According to r2SCAN on HSE06 geometries, Si_Al–C_O in sapphire (alumina) (charge +1, spin 1, about C1 symmetry, nucleus: O with 4 Al at 1.86 to 1.99 Å, 2.68 Å from the atom with the most spin) (remark: in a test radical the isotropic part was over 25% off the all-electron value) has an isotropic ¹⁷O hyperfine coupling a of -13.3 MHz and an axial ¹⁷O hyperfine coupling b (A∥ = a + 2b) of -3.72 MHz.
According to r2SCAN+rVV10, a neutral Ge atom on C's site in bare diamond(001)-2×1 (1.01 nm² simulation cell) (remark: its electronic state is in doubt) has a Bader charge of the Ge atom (in the second atomic layer) of 1.58 e and a Bader charge of the Ge atom (in the third atomic layer (between the dimer rows)) of 1.68 e.
At the ωB97M-V//ωB97X-D3(BJ) level, the product complex of the gas-phase reaction Hf(MeCp)2(CH3)2 + Si(OH)(CH3)(OSiH3)2 → Hf(OSi(CH3)(OSiH3)2)(MeCp)(CH3)2 + MeCpH (singlet; second reactant: a molecular model of a silanol beside a methyl; surface modeled: a low-k organosilicate; MeCpH: 1-methylcyclopentadiene) (remark: not checked against measurements) shows an enthalpy at 298 K relative to the separated reactants of -44.5 kJ/mol.
At the r2SCAN+rVV10 level, a shorted capacitor of tetragonal (P4mm) BaTiO3 (001) between Pt(001) electrodes (17 cation planes thick, ending in BaO, fcc Pt strained to fit the film, abrupt single-domain model, with Sr in place of all the outermost cations at its top interface, polarized toward the top interface, at the interface that the polarization points toward) (remark: not checked against measurements) shows an areal density of contacts from the film's Sr to the electrode's Pt of 6.4 per nm², a shortest length of contacts from the film's Sr to the electrode's Pt of 2.97 Å and a mean length of contacts from the film's Sr to the electrode's Pt of 2.97 Å.
According to DFT-HSE06, Fe on Si's site in zinc-blende SiGe (F-43m) (an ordered alloy, in its lowest form at each charge) (remark: the spin is unsure; not checked against measurements) has a transition level above the valence band top at a hydrostatic volume change of -1.5% (0/-1) of 0.199 eV, a transition level above the valence band top at a hydrostatic volume change of +1.5% (0/-1) of 0.190 eV, a transition level above the valence band top at -2% biaxial strain in the (001) plane in the most favourable orientation (0/-1) of 0.207 eV, a transition level above the valence band top at +2% biaxial strain in the (001) plane in the most favourable orientation (0/-1) of 0.131 eV, a transition level above the valence band top at -1% strain under uniaxial stress along [110] in the most favourable orientation (0/-1) of 0.191 eV and a transition level above the valence band top at +1% strain under uniaxial stress along [110] in the most favourable orientation (0/-1) of 0.178 eV.
According to PBEsol on HSE06 geometries, W_Hf–Sc_Hf in baddeleyite-type hafnium oxide (charge 0, spin 1/2, about C1 symmetry, nucleus: Sc with 7 O at 2.05 to 2.31 Å, part of the defect, 3.26 Å from the atom with the most spin) has a net spin on the atom (in its Voronoi cell) of 0.003 electrons.
According to DFT-HSE06, Ga on Zr's site next to Nb on Zr's site in monoclinic ZrO2 (P21/c) (charge +1, spin 1/2, about C1 symmetry, nucleus: Nb with 7 O at 1.93 to 2.31 Å, part of the defect, 4.1 Å from the atom with the most spin) (remark: not checked against measurements; a lower, rearranged state exists) has a quadrupole coupling eQVzz/h of ⁹³Nb of -88.4 MHz and a field-gradient asymmetry η of 0.66.
At the PBE0-D4//rev-vdW-DF2 level, gaseous Mn2(C7H12N3)2(C5H5)2 in the saturated vapor over solid Mn2(C7H12N3)2(C5H5)2 (C7H12N3 has SMILES C1CN=C2[N-]CCCN2C1) (molecular solid, P-1, 1 f.u. per primitive cell) (remark: the same calculation in rev-vdW-DF2 missed its lab check on differences between like compounds; melting and decomposition are ignored; this method overstates metal-organics' vapor pressures, on average over tenfold; the crystal's bond lengths may be wrong, to judge by measurements; a very soft mode may overstate the entropy and pressure) shows a mole fraction (at the temperature where the vapor pressure is 1 Torr) of 0.93.